Relaxed structures from a DFT study of Ag on Si's site at the 30° Shockley partial in Si (Fd-3m)

They can include metastable forms and reference structures, such as a clean host or a free molecule. Learned potentials proposed many of the starting structures, and made any amorphous part.

The defect in the dipole's cell (AgSi575, net moment 1 μB), relaxed in r2SCAN:
576
Lattice="20.5541 -18.8822 0.9265 19.5229 18.8822 -0.7957 0 0 15.3992" pbc="T T T"
Si 11.984 6.648 -0.262
Si 11.992 9.028 -0.305
Si 27.568 9.823 -0.277
Si 25.383 6.668 -0.186
Si 25.363 9.018 -0.192
Si 14.233 9.807 -0.195
Si 14.259 12.174 -0.173
Si 16.551 3.531 -0.081
Si 23.226 3.528 -0.073
Si 16.5 5.887 -0.146
Si 23.173 5.881 -0.128
Si 18.725 6.666 -0.122
Si 18.706 9.023 -0.137
Si 20.93 9.806 -0.137
Si 20.939 12.163 -0.108
Si 23.158 12.949 -0.137
Si 16.5 12.952 -0.114
Si 23.193 15.305 -0.07
Si 21.019 2.739 -0.044
Si 16.558 15.311 -0.043
Si 18.799 16.105 -0.02
Si 12.38 -0.411 0.143
Si 18.92 -0.399 0.086
Si 14.552 0.389 0.072
Si 21.127 0.385 0.067
Si 19.051 -2.753 0.187
Si 12.423 -2.778 0.266
Si 25.737 -2.772 0.291
Si 28.087 -6.674 0.432
Si 10.288 -6.035 0.43
Si 10.284 -3.726 0.434
Si 8.049 -6.727 0.548
Si 30.359 -3.523 0.548
Si 30.333 -5.894 0.561
Si 5.877 -2.773 0.666
Si 32.61 -2.736 0.85
Si 5.951 -0.392 0.845
Si 3.786 0.409 0.934
Si 39.536 -0.407 1.053
Si 37.339 0.395 1.098
Si 4.061 2.763 1.159
Si 6.33 3.528 1.244
Si 32.798 -0.386 1.259
Si 6.374 5.892 1.324
Si 33.104 3.6 1.41
Si 33.127 5.939 1.462
Si 8.624 6.642 1.528
Si 30.897 2.852 1.615
Si 28.7 6.697 1.579
Si 28.688 9.041 1.613
Si 10.881 9.817 1.606
Si 9.186 -0.624 1.717
Si 10.95 2.694 1.685
Si 13.136 5.879 1.69
Si 26.508 5.871 1.714
Si 15.357 9.027 1.743
Si 24.253 9.8 1.741
Si 13.174 3.515 1.768
Si 26.553 3.506 1.75
Si 19.842 5.88 1.812
Si 15.368 6.666 1.764
Si 22.059 6.664 1.797
Si 22.037 9.016 1.784
Si 17.589 9.808 1.785
Si 24.254 12.149 1.769
Si 17.607 12.167 1.813
Si 19.836 12.952 1.827
Si 17.679 2.742 1.868
Si 24.345 2.736 1.852
Si 19.896 3.525 1.87
Si 19.887 15.31 1.897
Si 22.111 16.108 1.878
Si 15.598 -0.401 2.046
Si 22.236 -0.41 2.007
Si 28.802 -0.414 1.971
Si 11.247 0.367 2.04
Si 17.804 0.39 2.009
Si 24.425 0.383 1.994
Si 17.954 -16.119 2.079
Si 20.181 -15.323 2.069
Si 20.234 -12.966 2.145
Si 20.173 -3.542 2.125
Si 15.726 -2.755 2.132
Si 22.388 -2.761 2.138
Si 15.815 -12.162 2.193
Si 22.465 -12.183 2.167
Si 15.818 -9.813 2.223
Si 22.482 -9.824 2.201
Si 18.034 -9.03 2.191
Si 18.012 -6.677 2.182
Si 24.703 -6.686 2.238
Si 13.57 -5.908 2.24
Si 20.228 -5.896 2.178
Si 13.528 -3.554 2.192
Si 30.865 0.596 2.245
Si 11.385 -9.071 2.336
Si 24.715 -9.047 2.255
Si 26.935 -5.903 2.327
Si 26.897 -3.541 2.254
Si 9.17 -2.884 2.325
Si 29.2 -9.859 2.419
Si 11.374 -6.731 2.364
Si 29.125 -2.73 2.36
Si 31.462 -6.692 2.508
Si 6.942 -5.955 2.491
Si 6.961 -3.616 2.541
Si 33.705 -5.916 2.675
Si 7.254 0.365 2.695
Si 33.756 -3.551 2.751
Si 36.018 -2.778 2.821
Si 2.713 -0.405 2.849
Si 0.522 0.399 2.896
Si 36.281 -0.42 3.022
Si 34.114 0.38 3.099
Si 7.476 2.705 3.153
Si 34.194 2.76 3.284
Si 32.024 6.714 3.406
Si 9.746 3.43 3.542
Si 29.787 3.709 3.504
Si 9.752 5.821 3.488
Si 29.785 6.019 3.519
Si 11.989 6.64 3.593
Si 25.394 6.665 3.648
Si 11.997 9.018 3.556
Si 25.369 9.018 3.649
Si 27.582 9.809 3.564
Si 14.318 2.736 3.736
Si 27.65 2.757 3.691
Si 16.495 5.882 3.706
Si 23.181 5.881 3.718
Si 18.721 6.664 3.729
Si 18.706 9.022 3.713
Si 14.234 9.807 3.66
Si 20.929 9.807 3.713
Si 14.258 12.175 3.685
Si 20.944 12.165 3.74
Si 16.498 12.951 3.744
Si 23.165 12.954 3.709
Si 21.024 2.74 3.804
Si 16.544 3.524 3.773
Si 23.232 3.528 3.774
Si 16.554 15.31 3.819
Si 23.214 15.311 3.774
Si 18.791 16.105 3.837
Si 18.941 -0.398 3.935
Si 25.516 -0.407 3.941
Si 21.137 0.387 3.922
Si 27.688 0.39 3.858
Si 21.271 -16.116 3.986
Si 16.878 -15.316 4.029
Si 23.514 -15.323 4.017
Si 19.054 -2.752 4.039
Si 14.443 0.386 3.956
Si 16.913 -12.96 4.099
Si 23.573 -12.964 4.095
Si 19.133 -12.174 4.079
Si 19.142 -9.817 4.113
Si 21.366 -9.036 4.123
Si 21.347 -6.68 4.112
Si 16.901 -5.893 4.108
Si 23.573 -5.902 4.147
Si 16.847 -3.541 4.059
Si 23.521 -3.546 4.086
Si 12.417 -2.775 4.124
Si 25.74 -2.754 4.137
Si 12.229 -0.428 4.05
Si 25.815 -12.19 4.166
Si 12.507 -9.836 4.233
Si 25.842 -9.823 4.193
Si 14.711 -9.03 4.157
Si 14.692 -6.681 4.154
Si 28.082 -9.045 4.316
Si 28.092 -6.667 4.276
Si 10.245 -5.915 4.285
Si 10.226 -3.554 4.297
Si 30.347 -3.465 4.333
Si 8.046 -6.726 4.395
Si 30.333 -5.853 4.38
Si 5.917 -2.791 4.509
Si 6.128 -0.429 4.633
Si 32.633 -2.74 4.665
Si 3.92 0.391 4.739
Si 30.931 0.607 4.703
Si 39.498 -0.408 4.942
Si 32.987 -0.404 5.001
Si 37.309 0.397 4.998
Si 4.08 2.755 4.999
Si 6.344 3.519 5.078
Si 33.133 3.615 5.229
Si 6.383 5.887 5.166
Si 30.932 2.867 5.334
Si 33.139 5.952 5.306
Si 8.63 6.645 5.373
Si 10.874 9.841 5.449
Si 13.127 5.867 5.548
Si 28.691 6.735 5.476
Si 28.686 9.068 5.486
Si 10.922 2.68 5.551
Si 13.159 3.499 5.626
Si 26.537 3.553 5.61
Si 26.497 5.905 5.575
Si 15.362 6.658 5.616
Si 22.061 6.664 5.643
Si 15.357 9.021 5.594
Si 22.037 9.017 5.632
Si 17.59 9.803 5.636
Si 24.251 9.801 5.583
Si 24.249 12.149 5.619
Si 28.99 -0.362 5.691
Si 17.685 2.745 5.716
Si 24.343 2.746 5.707
Si 19.901 3.527 5.719
Si 19.845 5.882 5.66
Si 17.612 12.163 5.663
Si 19.841 12.951 5.675
Si 19.896 15.309 5.742
Si 22.123 16.107 5.721
Si 17.829 0.393 5.844
Si 17.954 -16.116 5.939
Si 20.181 -15.318 5.926
Si 15.633 -0.4 5.859
Si 22.241 -0.403 5.87
Si 24.433 0.392 5.853
Si 20.235 -12.96 5.998
Si 15.826 -12.153 6.038
Si 22.464 -12.173 6.02
Si 18.038 -9.024 6.043
Si 18.014 -6.672 6.037
Si 20.231 -5.891 6.031
Si 13.536 -3.554 6.043
Si 20.176 -3.537 5.978
Si 15.734 -2.753 5.977
Si 22.392 -2.755 5.991
Si 11.09 0.348 5.99
Si 15.823 -9.805 6.073
Si 22.486 -9.814 6.052
Si 24.72 -9.034 6.105
Si 24.716 -6.67 6.087
Si 13.577 -5.906 6.083
Si 26.921 -3.511 6.093
Si 11.388 -9.064 6.161
Si 11.38 -6.728 6.165
Si 26.951 -5.879 6.169
Si 29.157 -2.689 6.173
Si 29.201 -9.854 6.267
Si 31.446 -6.657 6.346
Si 6.937 -5.959 6.344
Si 9.143 -2.873 6.302
Si 6.943 -3.622 6.419
Si 33.694 -5.903 6.527
Si 33.736 -3.536 6.606
Si 7.089 0.394 6.649
Si 35.999 -2.768 6.675
Si 2.776 -0.405 6.652
Si 0.583 0.399 6.713
Si 36.177 -0.403 6.907
Si 9.14 -0.621 6.96
Si 33.982 0.424 6.991
Si 7.446 2.724 7.023
Si 34.165 2.787 7.137
Si 29.843 3.581 7.319
Si 9.744 5.831 7.341
Si 32.032 6.726 7.252
Si 9.731 3.442 7.398
Si 29.826 5.933 7.353
Si 11.982 6.652 7.442
Si 11.99 9.035 7.401
Si 27.567 9.831 7.42
Si 27.661 2.781 7.522
Si 25.375 6.693 7.497
Si 25.359 9.036 7.499
Si 14.232 9.809 7.506
Si 14.257 12.176 7.528
Si 27.838 0.433 7.599
Si 14.332 2.736 7.582
Si 16.552 3.532 7.622
Si 23.228 3.531 7.626
Si 16.501 5.888 7.555
Si 23.173 5.885 7.571
Si 18.726 6.667 7.58
Si 18.708 9.023 7.565
Si 20.932 9.806 7.564
Si 20.94 12.163 7.593
Si 23.16 12.947 7.563
Si 16.5 12.952 7.588
Si 23.194 15.304 7.631
Si 25.637 -0.388 7.744
Si 21.022 2.741 7.657
Si 16.558 15.312 7.66
Si 18.801 16.106 7.681
Si 21.287 -16.115 7.831
Si 12.378 -0.41 7.844
Si 18.93 -0.396 7.799
Si 14.55 0.389 7.777
Si 21.141 0.389 7.787
Si 16.866 -15.314 7.882
Si 23.528 -15.323 7.859
Si 23.58 -12.963 7.94
Si 19.133 -12.17 7.931
Si 16.847 -3.533 7.912
Si 23.54 -3.53 7.933
Si 19.058 -2.748 7.894
Si 16.911 -12.956 7.951
Si 25.822 -12.191 8.011
Si 19.148 -9.813 7.963
Si 25.846 -9.821 8.041
Si 14.71 -9.027 8.008
Si 21.372 -9.029 7.973
Si 14.686 -6.678 8.007
Si 21.359 -6.671 7.961
Si 16.898 -5.887 7.961
Si 23.586 -5.889 7.996
Si 12.423 -2.777 7.967
Si 25.766 -2.738 7.979
Si 12.496 -9.811 8.082
Si 28.091 -6.655 8.125
Si 10.289 -6.032 8.129
Si 10.284 -3.724 8.133
Si 28.084 -9.037 8.164
Si 8.049 -6.722 8.246
Si 30.324 -5.825 8.232
Si 30.328 -3.43 8.189
Si 5.878 -2.774 8.367
Si 32.608 -2.719 8.527
Si 5.949 -0.393 8.546
Si 3.785 0.41 8.637
Si 39.551 -0.408 8.76
Si 37.361 0.398 8.806
Si 32.869 -0.374 8.91
Si 4.062 2.764 8.86
Si 6.33 3.531 8.945
Si 6.375 5.896 9.024
Si 33.126 3.625 9.1
Si 33.142 5.961 9.158
Si 8.625 6.651 9.227
Si 30.908 2.928 9.274
Si 28.703 6.733 9.285
Si 28.69 9.067 9.316
Si 10.871 9.854 9.299
Si 9.184 -0.624 9.416
Si 10.949 2.694 9.385
Si 26.532 3.599 9.425
Si 13.136 5.88 9.389
Si 26.498 5.937 9.406
Si 15.357 9.03 9.443
Si 24.255 9.799 9.444
Si 13.173 3.517 9.468
Si 19.844 5.881 9.513
Si 15.367 6.668 9.464
Si 22.061 6.665 9.498
Si 22.039 9.017 9.485
Si 17.59 9.809 9.486
Si 24.255 12.148 9.471
Si 17.606 12.169 9.515
Si 19.836 12.953 9.528
Si 28.854 -0.335 9.58
Si 17.682 2.744 9.568
Si 24.358 2.752 9.551
Si 19.899 3.526 9.572
Si 19.886 15.31 9.599
Si 22.112 16.106 9.58
Si 15.6 -0.399 9.748
Si 22.316 -0.391 9.707
Si 11.243 0.367 9.74
Si 17.805 0.392 9.713
Si 24.539 0.402 9.685
Si 17.963 -16.115 9.78
Si 20.189 -15.318 9.77
Si 20.239 -12.96 9.846
Si 20.196 -3.527 9.827
Si 15.728 -2.752 9.833
Si 22.419 -2.744 9.843
Si 30.931 0.656 9.761
Si 22.47 -12.175 9.868
Si 15.829 -12.147 9.891
Si 15.828 -9.799 9.922
Si 22.49 -9.814 9.901
Si 18.044 -9.018 9.891
Si 18.024 -6.666 9.883
Si 24.718 -6.667 9.938
Si 13.573 -5.902 9.94
Si 20.242 -5.882 9.879
Si 13.529 -3.55 9.893
Si 26.921 -3.506 9.948
Si 11.391 -9.058 10.037
Si 24.723 -9.032 9.954
Si 26.949 -5.874 10.023
Si 9.17 -2.884 10.025
Si 29.135 -2.659 10.047
Si 29.2 -9.846 10.118
Si 11.377 -6.721 10.064
Si 31.442 -6.639 10.196
Si 6.943 -5.957 10.193
Si 6.961 -3.618 10.242
Si 33.698 -5.902 10.369
Si 33.741 -3.54 10.443
Si 7.253 0.365 10.395
Si 36.01 -2.774 10.517
Si 2.714 -0.407 10.555
Si 0.522 0.399 10.606
Si 36.286 -0.419 10.724
Si 34.117 0.382 10.796
Si 7.476 2.706 10.852
Si 34.193 2.762 10.978
Si 32.039 6.732 11.104
Si 9.746 3.433 11.241
Si 29.809 3.75 11.191
Si 9.751 5.825 11.185
Si 29.801 6.051 11.219
Si 11.991 9.032 11.245
Si 27.644 2.885 11.344
Si 11.986 6.65 11.287
Si 27.583 9.81 11.274
Si 14.318 2.736 11.434
Si 16.495 5.883 11.405
Si 23.184 5.883 11.42
Si 18.721 6.665 11.429
Si 25.395 6.673 11.363
Si 18.706 9.023 11.412
Si 25.37 9.023 11.358
Si 14.23 9.815 11.357
Si 20.931 9.807 11.413
Si 14.25 12.184 11.382
Si 20.945 12.164 11.44
Si 16.493 12.954 11.443
Si 23.167 12.951 11.412
Si 27.818 0.578 11.461
Si 21.031 2.742 11.504
Si 16.544 3.526 11.472
Si 23.238 3.53 11.475
Si 16.544 15.314 11.518
Si 23.214 15.309 11.476
Si 18.784 16.106 11.537
Si 18.962 -0.395 11.627
Si 21.168 0.39 11.609
Si 21.272 -16.115 11.689
Si 16.878 -15.314 11.726
Si 23.515 -15.321 11.719
Si 19.062 -2.748 11.736
Si 12.226 -0.428 11.749
Si 25.662 -0.358 11.669
Si 14.44 0.386 11.654
Si 16.916 -12.957 11.799
Si 23.574 -12.961 11.796
Si 19.136 -12.168 11.779
Si 19.149 -9.81 11.813
Si 21.375 -9.024 11.822
Si 21.364 -6.664 11.812
Si 16.907 -5.888 11.807
Si 23.593 -5.879 11.848
Si 16.854 -3.536 11.757
Si 23.566 -3.516 11.792
Si 12.416 -2.774 11.824
Si 25.817 -12.185 11.866
Si 12.515 -9.822 11.933
Si 25.845 -9.816 11.893
Si 14.719 -9.021 11.857
Si 14.697 -6.674 11.853
Si 25.803 -2.717 11.854
Si 28.084 -9.032 12.015
Si 28.095 -6.647 11.978
Si 10.245 -5.914 11.987
Si 10.226 -3.553 11.998
Si 8.046 -6.726 12.101
Si 30.321 -5.803 12.088
Si 30.324 -3.386 12.074
Si 30.91 0.601 12.146
Si 5.918 -2.792 12.209
Si 6.13 -0.43 12.334
Si 32.628 -2.736 12.367
Si 3.921 0.391 12.44
Si 39.484 -0.408 12.649
Si 32.94 -0.402 12.676
Si 37.288 0.396 12.709
Si 4.08 2.755 12.699
Si 6.344 3.519 12.777
Si 33.113 3.593 12.92
Si 6.383 5.888 12.864
Si 30.914 2.806 13.001
Si 33.13 5.936 13.005
Si 8.629 6.646 13.071
Si 10.873 9.843 13.143
Si 10.922 2.681 13.249
Si 13.126 5.869 13.241
Si 28.7 6.716 13.188
Si 28.689 9.055 13.194
Si 13.158 3.501 13.321
Si 26.547 3.538 13.327
Si 26.503 5.893 13.288
Si 15.361 6.66 13.313
Si 22.062 6.663 13.344
Si 15.355 9.023 13.29
Si 22.038 9.016 13.333
Si 17.589 9.804 13.334
Si 24.253 9.797 13.293
Si 24.25 12.145 13.324
Ag 29.021 -0.338 13.412
Si 17.686 2.745 13.413
Si 24.347 2.746 13.41
Si 19.902 3.527 13.417
Si 19.846 5.881 13.359
Si 17.61 12.164 13.36
Si 19.84 12.951 13.373
Si 19.893 15.309 13.44
Si 22.121 16.107 13.419
Si 17.831 0.392 13.53
Si 24.465 0.393 13.546
Si 17.946 -16.117 13.64
Si 20.176 -15.319 13.627
Si 15.634 -0.4 13.551
Si 22.264 -0.402 13.558
Si 20.233 -12.961 13.698
Si 15.819 -12.162 13.738
Si 22.463 -12.173 13.72
Si 18.036 -9.028 13.742
Si 18.015 -6.674 13.735
Si 20.233 -5.891 13.729
Si 13.535 -3.555 13.741
Si 20.181 -3.536 13.674
Si 15.733 -2.754 13.674
Si 22.399 -2.754 13.687
Si 11.09 0.349 13.689
Si 15.82 -9.811 13.772
Si 22.487 -9.813 13.751
Si 24.722 -9.031 13.805
Si 24.721 -6.666 13.79
Si 13.577 -5.908 13.783
Si 26.96 -3.498 13.825
Si 11.389 -9.068 13.864
Si 11.38 -6.731 13.867
Si 26.957 -5.873 13.88
Si 29.201 -9.852 13.964
Si 31.442 -6.654 14.04
Si 6.936 -5.959 14.048
Si 9.144 -2.873 14.003
Si 29.21 -2.719 14.032
Si 6.943 -3.622 14.121
Si 33.689 -5.901 14.23
Si 33.729 -3.534 14.31
Si 7.091 0.394 14.348
Si 35.988 -2.767 14.377
Si 2.773 -0.405 14.351
Si 0.578 0.397 14.413
Si 36.118 -0.398 14.609
Si 9.141 -0.621 14.66
Si 33.896 0.419 14.703
Si 7.447 2.724 14.722
Si 34.14 2.777 14.839
Si 29.84 3.481 15.028
Si 9.745 5.829 15.039
Si 32.019 6.697 14.953
Si 9.732 3.441 15.097
Si 29.824 5.86 15.056
Si 27.66 2.663 15.217
Si 14.331 2.736 15.28
Si 27.733 0.284 15.398
Si 21.283 -16.117 15.531
Si 25.541 -0.427 15.499
Si 16.847 -15.323 15.581
Si 23.525 -15.325 15.558
Si 23.577 -12.966 15.639
Si 19.125 -12.179 15.63
Si 23.518 -3.555 15.634
Si 16.842 -3.539 15.608
Si 16.901 -12.965 15.651
Si 25.82 -12.197 15.71
Si 19.14 -9.822 15.662
Si 25.842 -9.829 15.74
Si 14.702 -9.041 15.707
Si 21.364 -9.04 15.673
Si 14.68 -6.688 15.705
Si 21.347 -6.684 15.661
Si 16.892 -5.894 15.658
Si 23.572 -5.908 15.696
Si 12.488 -9.833 15.782
Si 28.08 -9.052 15.865
